Zr2CN (I41/amd) (on the lattice of Ti2CN) was studied in HSE06, where its calculated band gap equals 0.00 eV.

Sn₂Cd₂LaBa (P3̄m1, no. 164) was studied in WC, where its density of states within about 0.2 eV of the Fermi level equals 0.503 states/eV per atom.

Ti6Al3CN2 (C2/m) (on the lattice of Hf6Al3CN2) was studied in r²SCAN-L, where its density of states within about 0.4 eV of the Fermi level equals 0.690 states/eV per atom.

Within vdW-DF-cx, Cu₂LaMgGe₂ (P3̄m1, no. 164) (remark: doubtful: it includes the strain energy of another functional's geometry) is found to have a formation energy of -0.48 eV per atom.

GaLaSi₂ (P3̄m1, no. 164) was studied in GGA-PBEsol, where its density of states within about 0.2 eV of the Fermi level equals 0.423 states/eV per atom.

Within PET-OMat-S+D3(BJ) (machine-learned potential), LiZnN (F-43m) is found to have a lowest optical phonon at the zone centre (negative if imaginary) of 352.3 cm⁻¹, a mean lattice thermal conductivity at 300 K of 17.52 W/(m K) and a mean lattice thermal conductivity at 300 K with a single isotope of each element of 21.28 W/(m K).

Within r²SCAN-L, AuPtRhSc (Pmmm, no. 47) is found to have a calculated band gap of 0.00 eV.

CuPSe (Pnma, no. 62) was studied in GGA-PBEsol, where its volume equals 18.9 Å³ per atom.

Ti₆O (P3̄1m, no. 162) (+1.2% uniaxial strain along [0001]) was studied in PET-OMat-S (machine-learned potential) (remark: without LO-TO splitting), where its highest zone-center phonon frequency equals 483 cm⁻¹.

Zn₂CaO₃ (Immm, no. 71) was studied in MACE-MPA-0 (machine-learned potential), where its volume equals 12.0 Å³ per atom.

GaCsPH (P3m1, no. 156) was studied in SOGGA11-X, where its calculated band gap equals 3.80 eV.

ordered Cd₀.₂₅Zn₀.₇₅Se₀.₂₅Te₀.₇₅ (R3m, no. 160) (at 2 GPa) was studied in revPBE0, where its calculated smallest direct gap equals 2.566 eV.

Within r²SCAN, AlNb₂ (I4/mmm, no. 139) is found to have a density of 6.763 g/cm³, a mean distance to the nearest neighbour of 2.844 Å, a lattice constant a of 3.449 Å, a lattice constant c of 8.786 Å and a mean distance from the Al site to its 10 nearest neighbours of 2.862 Å. Experiment gives AlNb2 (P42/mnm) a density of 6.9 g/cm³.

Within rVV10, tetragonal CHN (I4mm, no. 107) (at 4.5 GPa) is found to have a volume of 9.8 Å³ per atom.

Ga5P4As (I-4m2) was studied in r²SCAN, where its bulk modulus equals 85 GPa.

Within LDA, Cu₃PS₄ (Pmn2₁, no. 31) (-1.5% biaxial strain in the (010) plane) is found to have a calculated band gap of 1.20 eV.

Within HSE06, TiHfGe (I4/mmm, no. 139) is found to have a calculated band gap of 0.00 eV.

Ti2CN (Pmma) was studied in PET-OMat-S (machine-learned potential), where its volume equals 9.9 Å³ per atom.

Within GGA-PBEsol, AgBaP (P6̄m2, no. 187) is found to have an elastic constant C44 of 27.79 GPa, a Poisson's ratio (Hill average) of 0.256, a longitudinal speed of sound in a polycrystal of 4.156 km/s, a transverse speed of sound in a polycrystal of 2.381 km/s and an elastic Debye temperature of 269.1 K.

Na₂K₂SiO₄ (C2/m, no. 12) was studied in SevenNet-l3i5+D3(BJ) (machine-learned potential), where its formation energy equals -1.68 eV per atom.

I₂Br (C2, no. 5) (+3% uniaxial strain along [010]) was studied in MACE-MPA-0+D3(BJ) (machine-learned potential), where its energy relative to the unstrained cell equals 0.352 meV/atom and its uniaxial stress, positive in tension equals 0.075 GPa.

Within GGA-PBEsol, CrW2 (C2/m) is found to have a density of states within about 0.2 eV of the Fermi level of 0.583 states/eV per atom, a shear modulus (Hill average) of 132.2 GPa, a Young's modulus (Hill average) of 346.1 GPa, a Poisson's ratio (Hill average) of 0.309, a longitudinal speed of sound in a polycrystal of 5.431 km/s and a transverse speed of sound in a polycrystal of 2.853 km/s.

Within vdW-DF, Mg3AuAg2 (P4/mmm) is found to have a density of states within about 0.2 eV of the Fermi level of 0.305 states/eV per atom.

MnCu₂SiSe₂Te₂ (Fmm2, no. 42) was studied in HSE06 (remark: without LO-TO splitting), where its highest zone-center phonon frequency equals 388 cm⁻¹.

RbO2Cl (Cmcm) (+5.4% shear strain between [001] and [100]) was studied in GGA-PBEsol (remark: without LO-TO splitting), where its highest zone-center phonon frequency equals 804 cm⁻¹.

Within HSE06, Li₂CsSb (Fm3̄m, no. 225) is found to have a mean electron effective mass of 0.37 electron masses.

Within SOGGA11-X, HgMnCl₂ (C2/m, no. 12) (+2.4% biaxial strain in the (010) plane, other dimensions held) is found to have a net magnetic moment of 0.00 μB per atom.

Within r²SCAN, ordered Ca₄NPTe₀.₅Se₀.₅ (Amm2, no. 38) is found to have a mean electron effective mass of 0.37 electron masses.

CoCu2Al (Pmmm) was studied in GGA-PBEsol, where its resistivity at 300 K equals 11.3 μΩ cm.

Within GLLB-SC, Cd2HgZnTe4 (P3m1) is found to have a mean electron effective mass of 0.05 electron masses.

ordered V₂Ga₀.₅Al₀.₅N (P6̄m2, no. 187) was studied in r²SCAN, where its formation energy equals -0.87 eV per atom.

Y₂NBr₃ (C2/m, no. 12) was studied in HSE06 (remark: doubtful), where its mean electron effective mass equals 1.61 electron masses.